Within a mean-field microkinetic model on optB88-vdW//rev-vdW-DF2 (worse than guessing on published processes), thermal ALD of RhAl on Al/Rh-terminated RhAl(110) from RhF6, then Al(C2H5)3 (doses: 10 Pa for 2 s then 100 Pa for 10 s, with 5 s purges) (remark: this model missed its lab check; saturation is unsure, as dense layers rebuild the surface; no growth of RhAl, with solid C favoured; that may be false, as this functional puts deposition too far uphill; not yet steady; the outcome rests on a by-product's vapour pressure, which is very unsure; a gap in growth may be false, as a full layer can jam in the model) is found to have a net growth per cycle (GPC) of Al at 400 °C of 0.00 atoms/nm² and a net growth per cycle (GPC) of Rh at 400 °C of 0.00 atoms/nm². Within a mean-field microkinetic model on RPBE//rev-vdW-DF2 (worse than guessing on published processes), thermal ALD of CuAl2 on Al-terminated θ-CuAl2(001) from Cu(P(CH3)3)(acac), then Al(C2H5)3 (doses: 10 Pa for 2 s then 100 Pa for 10 s, with 5 s purges, acac: acetylacetonate) (remark: this model missed its lab check; the precursor already loosens a ligand as it lands; the model has no sink for the precursor's carbon, so any that stays limits growth; saturation is unsure, as dense layers rebuild the surface; no growth of CuAl2, with solid Al2O3 favoured; that may be false, as this functional puts deposition too far uphill) is found to have a net growth per cycle (GPC) of Al at 100 °C of 0.00 atoms/nm², a net growth per cycle (GPC) of Cu at 100 °C of 0.00 atoms/nm², a net growth per cycle (GPC) of Al at 200 °C of 0.00 atoms/nm², a net growth per cycle (GPC) of Cu at 200 °C of 0.00 atoms/nm², a net growth per cycle (GPC) of Al at 300 °C of 0.00 atoms/nm² and a net growth per cycle (GPC) of Cu at 300 °C of 0.00 atoms/nm². Within a mean-field microkinetic model on r²SCAN+rVV10//rev-vdW-DF2 (worse than guessing on published processes), Ni(CH₂CHCH₂)₂/AlCl₃/H₂ thermal ALD of NiAl (dosed in that order) on Al/Ni-terminated NiAl(110) (doses: 10 Pa for 2 s then 100 Pa for 10 s then 100 Pa for 10 s, with 5 s purges) (remark: this model missed its lab check; growth from the precursor alone may be false; the model has no sink for the precursor's carbon, so any that stays limits growth; self-limited growth, off the film's composition, with solid C favoured) is found to have a net growth per cycle (GPC) of Al at 200 °C of 0.016 atoms/nm² and a net growth per cycle (GPC) of Ni at 200 °C of 1.5 atoms/nm². thermal ALD of Al₃Ti on Al-terminated Al₃Ti(110) using TiI₄ followed by AlH₃(N(CH₃)₃) (doses: 10 Pa for 2 s then 100 Pa for 10 s, with 5 s purges) was studied in a mean-field microkinetic model on optB88-vdW//rev-vdW-DF2 (worse than guessing on published processes) (remark: this model missed its lab check; some by-products' volatility is assumed; saturation is unsure, as dense layers rebuild the surface; the cycles deposit an excess of the co-reactant's metal, off the film's composition, with solid AlN favoured; the amount may depend on the film's assumed reach; the co-reactant alone keeps depositing its own metal), where its net growth per cycle (GPC) of Al at 300 °C equals 1.2e+07 atoms/nm² and its net growth per cycle (GPC) of Ti at 300 °C equals 12 atoms/nm². Within a mean-field microkinetic model on RPBE//rev-vdW-DF2 (worse than guessing on published processes), thermal ALD of CoAl on Al/Co-terminated CoAl(110) from CoCl2, then AlH(CH3)2 (doses: 10 Pa for 2 s then 100 Pa for 10 s, with 5 s purges) (remark: this model missed its lab check; growth from the precursor alone may be false; self-limited growth, off the film's composition, with solid C favoured) is found to have a net growth per cycle (GPC) of Al at 100 °C of 0.00 atoms/nm² and a net growth per cycle (GPC) of Co at 100 °C of 6.8 atoms/nm². Within a mean-field microkinetic model on rev-vdW-DF2 (worse than guessing on published processes), thermal ALD of RuAl on Al-terminated RuAl(100) from Ru(tmm)(CO)3, then Al(CH3)3 (doses: 10 Pa for 2 s then 100 Pa for 10 s, with 5 s purges, tmm: trimethylenemethane) (remark: this model missed its lab check; growth from the precursor alone may be false; the model has no sink for the precursor's carbon, so any that stays limits growth; unlimited, CVD-like growth from an endless supply of gas, off the film's composition, with solid C favoured; the co-reactant alone keeps depositing its own metal) is found to have a net growth per cycle (GPC) of Al at 400 °C of 3.9 atoms/nm² and a net growth per cycle (GPC) of Ru at 400 °C of 0.44 atoms/nm². Within a mean-field microkinetic model on rev-vdW-DF2 (worse than guessing on published processes), thermal ALD of Al3Sc on Al/Sc-terminated Al3Sc(111) from Sc(N(CH3)2)3, then Al(CH3)3, then H2 (doses: 10 Pa for 2 s then 100 Pa for 10 s then 100 Pa for 10 s, with 5 s purges) (remark: this model missed its lab check; growth from the precursor alone may be false; the model has no sink for the precursor's carbon, so any that stays limits growth; saturation is unsure, as dense layers rebuild the surface; no growth of Al3Sc, with solid C favoured; that may be false, as this functional puts deposition too far uphill) is found to have a net growth per cycle (GPC) of Al at 300 °C of 0.00 atoms/nm² and a net growth per cycle (GPC) of Sc at 300 °C of 0.00 atoms/nm². Within a mean-field microkinetic model on optB88-vdW//rev-vdW-DF2 (worse than guessing on published processes), thermal ALD of TiAl on Al-terminated γ-TiAl(110) from Ti(N(CH3)2)2Cl2, then Al(CH3CH(CH2)CH3)3 (doses: 10 Pa for 2 s then 100 Pa for 10 s, with 5 s purges) (remark: this model missed its lab check; growth from the precursor alone may be false; the model has no sink for the precursor's carbon, so any that stays limits growth; saturation is unsure, as dense layers rebuild the surface; no growth of TiAl, with solid TiC favoured; that may be false, as this functional puts deposition too far uphill) is found to have a net growth per cycle (GPC) of Al at 100 °C of 0.00 atoms/nm² and a net growth per cycle (GPC) of Ti at 100 °C of 0.00 atoms/nm². thermal ALD of IrAl on Al/Ir-terminated IrAl(110) from Ir(EtCp)(cod), then Al(CH3CH(CH2)CH3)3 (doses: 10 Pa for 2 s then 100 Pa for 10 s, with 5 s purges, cod: 1,5-cyclooctadiene) was studied in a mean-field microkinetic model on r²SCAN+rVV10//rev-vdW-DF2 (worse than guessing on published processes) (remark: this model missed its lab check; the model has no sink for the precursor's carbon, so any that stays limits growth; no growth of IrAl, with solid C favoured; that may be false, as this functional puts deposition too far uphill; not yet steady), where its net growth per cycle (GPC) of Al at 200 °C equals 0.00 atoms/nm², its net growth per cycle (GPC) of Ir at 200 °C equals 0.0054 atoms/nm², its net growth per cycle (GPC) of Al at 300 °C equals 0.078 atoms/nm² and its net growth per cycle (GPC) of Ir at 300 °C equals 0.00 atoms/nm². Al₃Ta deposition by thermal ALD with successive exposures of aluminum-terminated Al₃Ta(110) to TaCl₅, Al(N(CH₃)₂)3 and H₂ (doses: 10 Pa for 2 s then 100 Pa for 10 s then 100 Pa for 10 s, with 5 s purges) was studied in a mean-field microkinetic model on RPBE//rev-vdW-DF2 (worse than guessing on published processes) (remark: this model missed its lab check; saturation is unsure, as dense layers rebuild the surface; growth, off the film's composition; the amount may depend on the film's assumed reach; the co-reactant alone keeps depositing its own metal), where its net growth per cycle (GPC) of Al at 300 °C equals 0.63 atoms/nm², its net growth per cycle (GPC) of Ta at 300 °C equals 1.2 atoms/nm², its net growth per cycle (GPC) of Al at 400 °C equals 1.0 atoms/nm² and its net growth per cycle (GPC) of Ta at 400 °C equals 2.6 atoms/nm².